First-principles data

## hexagonal La2O3 (P-3m1), Mn on La's site, charge -1, spin 5/2, about C3v symmetry, nucleus: La with 7 O at 2.39 to 2.73 Å, 5.83 Å from the atom with the most spin, mean of 3 alike
PBEsol on HSE06 geometries results
remark: hardly checked against measurements for such a metal; the isotropic part lacks core polarization
¹³⁹La isotropic hyperfine coupling constant: 0.56 MHz
anisotropic ¹³⁹La hyperfine coupling constant b (A∥ = a + 2b): 0.14 MHz